Computed values

Crystal; Space group; Case; Method; Result
Mn₂PAs; Pmn2₁; -3% (001) biaxial strain; PBE; "spin polarization around the Fermi energy -49.30 %; maximum spin magnetic moment on a single atom 1.539 μB"
K₂PbGeO₄; C2; -; WC; volume 17.5 Å3/atom